Simulation summary

r²SCAN run on C (carbon) (Fd-3m, cubic), Ni_C defect, in its lowest form at each charge (remark: the spin is unsure) finished: charge-state transition level (-/0) referenced to the VBM = 2.24 eV, pressure coefficient of the (0/-1) transition level relative to the valence band maximum = 4 meV/GPa, pressure coefficient of E_C − ε(0/-1) = 1 meV/GPa; vs experiment: C (diamond, Fd-3m): defect level above the valence band = 3 eV (for Ni, substitutional Ni, 0/- transition (acceptor), photo-EPR)
r²SCAN run on AlN (aluminum nitride), O_N–Li_Al center, in its lowest form at each charge (remark: not checked against measurements) finished: minimum principal component of the elastic dipole tensor for q = 0 (positive = expansive) = -2.1 eV, intermediate eigenvalue of the elastic dipole tensor in charge state 0 (positive for lattice expansion) = 3.6 eV, elastic dipole tensor, max. principal value (q = 0, > 0 for expansion) = 4.7 eV
optB88-vdW//rev-vdW-DF2 run on bond scission of adsorbed CH3C(CH3)NH that gives CH3C(CH3)N* and H* on molybdenum (321) (remark: not checked against measurements) finished: reaction energy for separately adsorbed reactants and products = -0.72 eV
LAK + Landauer transport run on Ru at the Σ11 STGB (boundary plane (113), tilt axis [1-10]) in fcc Cu, substituting for Cu, 1.18 solute atoms per nm² (remark: the same calculation in r2SCAN missed its lab check on pure metals' clean boundaries; the solute hardly binds there; the solute's site lies off the boundary plane; may not be converged) finished: ΔRA relative to the clean boundary = 0.161 fΩ m², resistance-area product = 0.228 fΩ m², ⟨R⟩, average electron reflection probability = 20.5 %, ballistic Landauer conductance per unit area = 0.8993 ×10¹⁵ S/m²